First-principles data

sodium lanthanum sulfide (NaLaS₂) (space group R-3m), using the NaLuS₂ cell parameters | PBEsol | mean distance to the nearest neighbour: 2.762 Å | mean distance from the La site to its 6 nearest neighbours: 2.779 Å
WVSe3Te (space group P3m1), on the lattice of WMoSe3Te | rev-vdW-DF2 | mean distance to the nearest neighbour: 2.553 Å | mean distance from the V site to its 6 nearest neighbours: 2.544 Å
Sr2Hf2Pb2Bi (space group Cc), +1.5% shear strain between [001] and [010] | PBE | mean distance to the nearest neighbour: 3.056 Å | shortest distance from Bi to its first shell of neighbours: 3.015 Å | longest distance from Bi to its first shell of neighbours: 3.410 Å
Hf3SnSe8 (space group P-3m1), +1.6% biaxial strain in the (0001) plane, other dimensions held | PBE+D3(BJ) | mean distance to the nearest neighbour: 2.693 Å | shortest distance from Se to its first shell of neighbours: 2.685 Å | longest distance from Se to its first shell of neighbours: 2.749 Å
AlBIn₂N₄ (space group Cm), using the Ga₂AlBN₄ cell parameters | PBEsol | mean distance to the nearest neighbour: 1.717 Å | mean distance from the In site to its 4 nearest neighbours: 2.019 Å
ordered Zr₀.₂₅Ti₀.₇₅O₂ (space group P-4m2), -3.6% biaxial strain parallel to (110), zero out-of-plane strain | r2SCAN | mean distance to the nearest neighbour: 1.924 Å | shortest distance from Ti to its first shell of neighbours: 1.911 Å | longest distance from Ti to its first shell of neighbours: 1.950 Å
HfSi₆Ta₂ (space group C222), +2.4% biaxial strain parallel to (010), zero out-of-plane strain | PBE | mean distance to the nearest neighbour: 2.641 Å | shortest distance from Si to its first shell of neighbours: 2.612 Å | longest distance from Si to its first shell of neighbours: 3.433 Å
ordered AsGa₀.₅Al₀.₅N₂ (space group P3m1), using the In₂GaAlN₄ cell parameters | PBE | mean distance to the nearest neighbour: 1.984 Å | mean distance from the As site to its 4 nearest neighbours: 2.180 Å
AgBrHgI (space group P3m1), using the AuAgBrI cell parameters | PBE+D3(BJ) | mean distance to the nearest neighbour: 2.888 Å | mean distance from the Hg site to its 7 nearest neighbours: 2.976 Å
chromium diselenide (CrSe₂), two-dimensional structure | PBE | mean distance to the nearest neighbour: 2.489 Å | height between the outermost atoms: 2.978 Å | lattice constant a: 3.455 Å | mean distance from the Se site to its 3 nearest neighbours: 2.489 Å
cubic antiperovskite ClNa₃O, +2% biaxial strain parallel to (111), zero out-of-plane strain | PBEsol | mean distance to the nearest neighbour: 2.455 Å | shortest distance from O to its first shell of neighbours: 2.271 Å | longest distance from O to its first shell of neighbours: 2.271 Å
rock-salt cadmium telluride, -2.25% [110] uniaxial strain, lateral dimensions fixed | r2SCAN | mean distance to the nearest neighbour: 3.008 Å | shortest distance from Cd to its first shell of neighbours: 3.008 Å | longest distance from Cd to its first shell of neighbours: 3.042 Å
ordered BaTi₀.₅Zr₀.₅O₃ (space group P4/mmm), using the Pb₂TiZrO₆ cell parameters | PBE | mean distance to the nearest neighbour: 2.175 Å | mean distance from the Ba site to its 12 nearest neighbours: 2.884 Å
IrO₃Sr (space group Pm-3m), using the SrCoO₃ cell parameters | PBEsol | mean distance to the nearest neighbour: 2.044 Å | mean distance from the Ir site to its 6 nearest neighbours: 1.887 Å
ZrTiBr3Cl3 (space group P31m), +0.5% biaxial strain in the (0001) plane | PBE+D3(BJ) (remark: doubtful: the cell may not be fully relaxed) | mean distance to the nearest neighbour: 2.510 Å | shortest distance from Zr to its first shell of neighbours: 2.512 Å | longest distance from Zr to its first shell of neighbours: 3.030 Å
Fe₂NiPt (space group Pmmm), +2.4% [010] uniaxial strain, lateral dimensions fixed | PBEsol | mean distance to the nearest neighbour: 2.499 Å | shortest distance from Pt to its first shell of neighbours: 2.574 Å | longest distance from Pt to its first shell of neighbours: 2.643 Å
InNTiZr (space group P-6m2), -2.25% biaxial strain parallel to (0001), zero out-of-plane strain | PBE | mean distance to the nearest neighbour: 2.366 Å | shortest distance from N to its first shell of neighbours: 2.085 Å | longest distance from N to its first shell of neighbours: 2.256 Å
ordered W₀.₅Mo₀.₅ (space group Cmme), +1.6% biaxial strain parallel to (001), zero out-of-plane strain | PBEsol | mean distance to the nearest neighbour: 2.732 Å | shortest distance from W to its first shell of neighbours: 2.736 Å | longest distance from W to its first shell of neighbours: 2.765 Å
vanadium dioxide (VO₂) (space group P4₂/mnm), using the NbO₂ cell parameters | PBE | mean distance to the nearest neighbour: 1.949 Å | mean distance from the V site to its 6 nearest neighbours: 2.034 Å
ordered Sn₀.₅Si₀.₅O₂ (space group P2₁/c), +2.4% biaxial strain parallel to (001), zero out-of-plane strain | r2SCAN | mean distance to the nearest neighbour: 1.833 Å | shortest distance from O to its first shell of neighbours: 1.764 Å | longest distance from O to its first shell of neighbours: 2.107 Å
Al₃CNi₉ (space group P4/mmm), using the Ni₉Ga₃C cell parameters | PBE | mean distance to the nearest neighbour: 2.246 Å | mean distance from the Al site to its 12 nearest neighbours: 2.589 Å
ordered Ta₀.₄Nb₀.₆C (space group P-6m2), using the Ta₂Nb₃N₅ cell parameters | PBEsol | mean distance to the nearest neighbour: 2.214 Å | mean distance from the C site to its 6 nearest neighbours: 2.216 Å
MnFePtNi (space group Pmmm), +2.4% biaxial strain in the (010) plane, other dimensions held | PBE | mean distance to the nearest neighbour: 2.662 Å | shortest distance from Pt to its first shell of neighbours: 2.662 Å | longest distance from Pt to its first shell of neighbours: 2.710 Å
B₃Fe₂Ni (space group Cmcm), -4.5% biaxial strain parallel to (001), zero out-of-plane strain | PBE | mean distance to the nearest neighbour: 1.903 Å | shortest distance from B to its first shell of neighbours: 1.787 Å | longest distance from B to its first shell of neighbours: 2.121 Å
Al₅InSb₆ (space group P31m), +2% biaxial strain parallel to (0001), zero out-of-plane strain | LDA | mean distance to the nearest neighbour: 2.693 Å | shortest distance from Sb to its first shell of neighbours: 2.676 Å | longest distance from Sb to its first shell of neighbours: 2.822 Å
PbNbO3 (space group Pm-3m), -3.6% biaxial strain in the (001) plane, other dimensions held | PBEsol | mean distance to the nearest neighbour: 2.123 Å | shortest distance from O to its first shell of neighbours: 1.947 Å | longest distance from O to its first shell of neighbours: 2.019 Å
layered perovskite potassium tetrafluoromanganate(II), +1.5% [110] uniaxial strain, lateral dimensions fixed | PBEsol | mean distance to the nearest neighbour: 2.231 Å | shortest distance from Mn to its first shell of neighbours: 2.091 Å | longest distance from Mn to its first shell of neighbours: 2.104 Å
Cs5NaSe3 (space group P-62m), on the lattice of Rb5NaSe3 | PBE | mean distance to the nearest neighbour: 3.202 Å | mean distance from the Cs site to its first shell of neighbours: 3.643 Å
SiC (space group Pmm2), +4.5% biaxial strain in the (100) plane, other dimensions held | PBEsol | mean distance to the nearest neighbour: 1.824 Å | shortest distance from Si to its first shell of neighbours: 1.845 Å | longest distance from Si to its first shell of neighbours: 2.611 Å
ordered Zn₂Ge₀.₅Si₀.₅O₄ (space group I-4), +4.5% [100] uniaxial strain, lateral dimensions fixed | PBEsol | mean distance to the nearest neighbour: 1.795 Å | shortest distance from Ge to its first shell of neighbours: 1.775 Å | longest distance from Ge to its first shell of neighbours: 1.776 Å
ordered LiTa₀.₅Nb₀.₅O₃ (space group C2), +1.5% biaxial strain parallel to (001), zero out-of-plane strain | PBE | mean distance to the nearest neighbour: 1.982 Å | shortest distance from Ta to its first shell of neighbours: 1.971 Å | longest distance from Ta to its first shell of neighbours: 2.078 Å
silicon disulfide (SiS₂), two-dimensional structure, using the GeS₂ cell parameters | PBEsol | mean distance to the nearest neighbour: 2.180 Å | height between the outermost atoms: 2.650 Å | mean distance from the Si site to its 4 nearest neighbours: 2.180 Å